At the rev-vdW-DF2 level, MgHfH4 (space group P4/mmm) shows a volume of 8.6 Å³/atom.
According to r2SCAN+rVV10, Li2BiAuSe3 (lithium bismuth gold selenide) (space group Cc) has a volume of 23.2 Å³/atom.